{"formula": "TiAl", "sg": "P4/mmm", "case": "O trapped at a vacancy of Ti", "xc": "PBEsol on rescaled r2SCAN geometries", "remark": "not checked against measurements; run without spin, though r2SCAN would give the crystal moments", "log₁₀ cv for 50% O trapping at 100 °C (cv in vacancies per host atom)": -6.8, "log₁₀ cv for 50% O trapping at 400 °C (cv in vacancies per host atom)": -4.2, "log₁₀ cv for 50% O trapping at 800 °C (cv in vacancies per host atom)": -2.9}
{"formula": "cubic copper (Cu)", "sg": "Fm-3m", "case": "O at a vacancy trap site", "xc": "DFT-r2SCAN", "remark": "not checked against measurements", "log₁₀ cv for 50% O trapping at 100 °C (cv in vacancies per host atom)": -13.5, "log₁₀ cv for 50% O trapping at 400 °C (cv in vacancies per host atom)": -8.0, "log₁₀ cv for 50% O trapping at 800 °C (cv in vacancies per host atom)": -5.5}
{"formula": "Pd2Si", "sg": "P-62m", "case": "O trapped at a vacancy of Pd, the lowest of the inequivalent Pd sites", "xc": "PBEsol on rescaled r2SCAN geometries", "remark": "not checked against measurements; the whole cell distorts, so it may depend much on the cell's size", "log₁₀ cv for 50% O trapping at 100 °C (cv in vacancies per host atom)": -15.7, "log₁₀ cv for 50% O trapping at 400 °C (cv in vacancies per host atom)": -8.7, "log₁₀ cv for 50% O trapping at 800 °C (cv in vacancies per host atom)": -5.4}
{"formula": "cubic cobalt aluminide (CoAl)", "sg": "Pm-3m", "case": "oxygen trapped by the aluminum vacancy", "xc": "DFT-r2SCAN", "remark": "not checked against measurements; run without spin, though r2SCAN would give the crystal moments; run without spin, though it lies lower with spin", "log₁₀ cv for 50% O trapping at 100 °C (cv in vacancies per host atom)": -26.6, "log₁₀ cv for 50% O trapping at 400 °C (cv in vacancies per host atom)": -15.1, "log₁₀ cv for 50% O trapping at 800 °C (cv in vacancies per host atom)": -9.8}
{"formula": "orthorhombic titanium disilicide (TiSi2)", "sg": "Fddd", "case": "oxygen trapped by the titanium vacancy", "xc": "PBEsol on rescaled r2SCAN geometries", "remark": "not checked against measurements", "log₁₀ cv for 50% O trapping at 100 °C (cv in vacancies per host atom)": -20.9, "log₁₀ cv for 50% O trapping at 400 °C (cv in vacancies per host atom)": -11.8, "log₁₀ cv for 50% O trapping at 800 °C (cv in vacancies per host atom)": -7.6}
{"formula": "Ru", "sg": "P63/mmc", "case": "O trapped at a vacancy", "xc": "DFT-r2SCAN", "remark": "not checked against measurements", "log₁₀ cv for 50% O trapping at 100 °C (cv in vacancies per host atom)": -35.1, "log₁₀ cv for 50% O trapping at 400 °C (cv in vacancies per host atom)": -19.6, "log₁₀ cv for 50% O trapping at 800 °C (cv in vacancies per host atom)": -12.5}
{"formula": "tetragonal AlTiN2", "sg": "I41/amd", "case": "oxygen trapped by the nitrogen vacancy", "xc": "r2SCAN+rVV10 on rescaled r2SCAN geometries", "remark": "not checked against measurements", "log₁₀ cv for 50% O trapping at 100 °C (cv in vacancies per host atom)": -87.9, "log₁₀ cv for 50% O trapping at 400 °C (cv in vacancies per host atom)": -48.8, "log₁₀ cv for 50% O trapping at 800 °C (cv in vacancies per host atom)": -30.7}
{"formula": "tetragonal Al3Ru2", "sg": "I4/mmm", "case": "oxygen trapped by the aluminum vacancy, lowest-energy Al site", "xc": "PBEsol on rescaled r2SCAN geometries", "remark": "not checked against measurements", "log₁₀ cv for 50% O trapping at 100 °C (cv in vacancies per host atom)": -17.2, "log₁₀ cv for 50% O trapping at 400 °C (cv in vacancies per host atom)": -9.8, "log₁₀ cv for 50% O trapping at 800 °C (cv in vacancies per host atom)": -6.4}
{"formula": "IrSi", "sg": "Pnma", "case": "O trapped at a vacancy of Si", "xc": "DFT-r2SCAN", "remark": "not checked against measurements", "log₁₀ cv for 50% O trapping at 100 °C (cv in vacancies per host atom)": -16.8, "log₁₀ cv for 50% O trapping at 400 °C (cv in vacancies per host atom)": -9.4, "log₁₀ cv for 50% O trapping at 800 °C (cv in vacancies per host atom)": -6.0}
{"formula": "Ag", "sg": "Fm-3m", "case": "O trapped at a vacancy", "xc": "PBEsol on rescaled r2SCAN geometries", "remark": "not checked against measurements", "log₁₀ cv for 50% O trapping at 100 °C (cv in vacancies per host atom)": -10.3, "log₁₀ cv for 50% O trapping at 400 °C (cv in vacancies per host atom)": -6.3, "log₁₀ cv for 50% O trapping at 800 °C (cv in vacancies per host atom)": -4.5}
{"formula": "orthorhombic dinickel silicide (Ni2Si)", "sg": "Pnma", "case": "oxygen trapped by the silicon vacancy", "xc": "PBEsol on rescaled r2SCAN geometries", "remark": "not checked against measurements", "log₁₀ cv for 50% O trapping at 100 °C (cv in vacancies per host atom)": -10.1, "log₁₀ cv for 50% O trapping at 400 °C (cv in vacancies per host atom)": -5.8, "log₁₀ cv for 50% O trapping at 800 °C (cv in vacancies per host atom)": -3.8}
{"formula": "tetragonal dititanium nitride (Ti2N)", "sg": "P42/mnm", "case": "oxygen trapped by the nitrogen vacancy", "xc": "DFT-r2SCAN", "remark": "not checked against measurements", "log₁₀ cv for 50% O trapping at 100 °C (cv in vacancies per host atom)": -22.8, "log₁₀ cv for 50% O trapping at 400 °C (cv in vacancies per host atom)": -12.6, "log₁₀ cv for 50% O trapping at 800 °C (cv in vacancies per host atom)": -7.9}